First-principles data

r²SCAN gives Nb2Co4Zn3 (C2/m) a states at the Fermi level per eV per atom of its element (Nb 4d) of 0.51, a states at the Fermi level per eV per atom of its element (Co 3d) of 0.36 and a states at the Fermi level per eV per atom of its element (Zn 3d) of 0.011.
r²SCAN predicts that La4Pd12P (I4mm, #107) has a states at the Fermi level per eV per atom of its element (La 5d) of 0.21, a states at the Fermi level per eV per atom of its element (La 4f) of 0.027, a states at the Fermi level per eV per atom of its element (Pd 4d) of 0.10 and a states at the Fermi level per eV per atom of its element (P 3p) of 0.43.
r²SCAN predicts that ScVCu4Zn2 (P4/mmm, #123) has a states at the Fermi level per eV per atom of its element (Sc 3d) of 0.76, a states at the Fermi level per eV per atom of its element (V 3d) of 0.54, a states at the Fermi level per eV per atom of its element (Cu 3d) of 0.074 and a states at the Fermi level per eV per atom of its element (Zn 3d) of 0.006.
r²SCAN predicts that Y4Ni3C5 (C2/m, #12) has a states at the Fermi level per eV per atom of its element (Y 4d) of 0.60, a states at the Fermi level per eV per atom of its element (Ni 3d) of 0.46 and a states at the Fermi level per eV per atom of its element (C 2p) of 0.21.
r²SCAN predicts that CaLa2Mg6 (P6/mmm) has a states at the Fermi level per eV per atom of its element (Ca 3d) of 0.70, a states at the Fermi level per eV per atom of its element (La 5d) of 1.38 and a states at the Fermi level per eV per atom of its element (La 4f) of 0.13.
r²SCAN predicts that MgCu2Ga3 (Immm, #71) has a states at the Fermi level per eV per atom of its element (Cu 3d) of 0.081, a states at the Fermi level per eV per atom of its element (Ga 4s) of 0.070 and a states at the Fermi level per eV per atom of its element (Ga 4p) of 0.33.
r²SCAN gives Ca2SnGe2 (P4/mbm, #127) a states at the Fermi level per eV per atom of its element (Ca 3d) of 0.22, a states at the Fermi level per eV per atom of its element (Sn 5s) of 0.15, a states at the Fermi level per eV per atom of its element (Sn 5p) of 0.27, a states at the Fermi level per eV per atom of its element (Ge 4s) of 0.056 and a states at the Fermi level per eV per atom of its element (Ge 4p) of 0.44.
r²SCAN predicts that Y3Mg3IrPdCu (P-6) has a states at the Fermi level per eV per atom of its element (Y 4d) of 1.25, a states at the Fermi level per eV per atom of its element (Ir 5d) of 0.31, a states at the Fermi level per eV per atom of its element (Pd 4d) of 0.14 and a states at the Fermi level per eV per atom of its element (Cu 3d) of 0.094.
r²SCAN predicts that Zr6MnBi2 (P-62m) has a states at the Fermi level per eV per atom of its element (Zr 4d) of 0.67, a states at the Fermi level per eV per atom of its element (Mn 3d) of 0.45, a states at the Fermi level per eV per atom of its element (Bi 6s) of 0.004 and a states at the Fermi level per eV per atom of its element (Bi 6p) of 0.061.
r²SCAN predicts that Ta2MnFe3 (R-3m, #166) has a states at the Fermi level per eV per atom of its element (Ta 5d) of 0.88, a states at the Fermi level per eV per atom of its element (Mn 3d) of 0.56 and a states at the Fermi level per eV per atom of its element (Fe 3d) of 0.58.
r²SCAN predicts that CaPd4Al8 (I4/mmm, #139) has a states at the Fermi level per eV per atom of its element (Ca 3d) of 0.36, a states at the Fermi level per eV per atom of its element (Pd 4d) of 0.16 and a states at the Fermi level per eV per atom of its element (Al 3p) of 0.22.
r²SCAN gives LiZnGe (P-6m2, #187) a states at the Fermi level per eV per atom of its element (Zn 3d) of 0.009, a states at the Fermi level per eV per atom of its element (Ge 4s) of 0.009 and a states at the Fermi level per eV per atom of its element (Ge 4p) of 0.37.